Computed values

interstitial H in amorphous In-Ga-Zn oxide (In:Ga:Zn = 2:3:1) (174-atom sample no. 4, Fermi level at the conduction band minimum, against ½H2) was studied in DD-PBE0 (remark: a learned potential made the glass; not checked against measurements), where its ΔEf of the most stable configuration among the sites, q = +1 equals -0.69 eV and its formation energy at the energetically preferred site for net charge -1, taking only the hydride form for the -1 state equals 0.28 eV. Within PBE0-D3(BJ)//ωB97X-D3(BJ), the WF6·HN(CH3)2 adduct preceding gas-phase protolysis to W(N(CH3)2)F5 and HF (singlet state) (remark: not checked against measurements) is found to have a 298 K enthalpy referenced to the isolated reactants of -56.7 kJ/mol.